First-principles data

r2SCAN meta-GGA predicts that a substitutional niobium impurity at the zirconium site (Nb_{Zr}) in Si2Zr (#63) (remark: not checked against measurements) has a Nb impurity formation energy, referenced to bulk Nb and bulk Zr of 1.01 eV.
PBEsol on r2SCAN geometries predicts that the beryllium interstitial (Be_{i}) in CTa (#225) (remark: not checked against measurements) has an E_sol(Be) vs. bulk Be of 3.49 eV.
r2SCAN meta-GGA gives a substitutional germanium impurity at the titanium site (Ge_{Ti}) in Si3Ti5 (#193) (lowest-energy inequivalent site) (remark: not checked against measurements) a Ge impurity formation energy, referenced to bulk Ge and bulk Ti of 2.35 eV.
r2SCAN meta-GGA predicts that the osmium interstitial (Os_{i}) in Mo3Si (#223) (remark: not checked against measurements; a lower, disordered structure isn't counted; it pushes an atom of Si off its site) has an E_sol(Os) vs. bulk Os of 7.08 eV.
optB86b-vdW on r2SCAN geometries predicts that In on B's site in TiB2 (P6/mmm) (remark: not checked against measurements; may not be converged with the cell's size) has an In impurity formation energy, referenced to bulk In and bulk B of 8.57 eV.
RPBE on r2SCAN geometries gives a substitutional tantalum impurity at the niobium site (Ta_{Nb}) in NNb2 (#162) (remark: not checked against measurements) a Ta impurity formation energy, referenced to bulk Ta and bulk Nb of 0.02 eV.
PBEsol on r2SCAN geometries gives interstitial Sn in amorphous SiOCN containing 11% H (q = 0, average of the lowest-energy sites of the cells) (remark: not checked against measurements; the glass is a bond-switching model) a solution energy with bulk tin as the reference state of 1.46 eV and an E_sol vs. isolated Sn atom of -2.10 eV.
r2SCAN meta-GGA predicts that the argon interstitial (Ar_{i}) in NTa2 (#162) (ground-state site, Ar next to 6 Ta and 6 N, Ta displaced from lattice positions, reference Ar(g)) (remark: not checked against measurements; the lowest interstitial has a host atom off its site, which may take a high barrier to reach; in the undisturbed crystal it would dissolve less, bind to vacancies more strongly and perhaps move faster) has a solution energy without ZPE correction of 11.81 eV and an E_sol (with ZPE) of 11.86 eV.
r2SCAN meta-GGA predicts that Br bound to the Ti vacancy in AlTi (#123) (Br with 4 Ti and 8 Al neighbors, including Ti vacancy formation, chemical potentials from gaseous Br2 for Br and the pure element for Ti) (remark: not checked against measurements; run without spin, though r2SCAN would give the crystal moments) has a solution energy without ZPE correction of 2.32 eV and an E_sol (with ZPE) of 2.33 eV.
r2SCAN meta-GGA gives a substitutional lanthanum impurity at the molybdenum site (La_{Mo}) in AlMo3 (#223) (remark: not checked against measurements) a La impurity formation energy, referenced to bulk La and bulk Mo of 4.06 eV.
PBEsol on r2SCAN geometries predicts that the titanium interstitial (Ti_{i}) in CNb (#225) (remark: not checked against measurements; the ideal crystal is unstable in this method) has an E_sol(Ti) vs. bulk Ti of 7.61 eV.
PBEsol on r2SCAN geometries predicts that a substitutional iron impurity at the carbon site (Fe_{C}) in CTa2 (#164) (chemical potentials bounded by the elemental phases or spontaneous vacancy formation, competing compounds not considered) (remark: not checked against measurements) has a Fe impurity formation energy in the Ta-rich limit, referenced to bulk Fe of 4.35 eV and a Fe impurity formation energy in the C-rich limit, referenced to bulk Fe of 6.34 eV.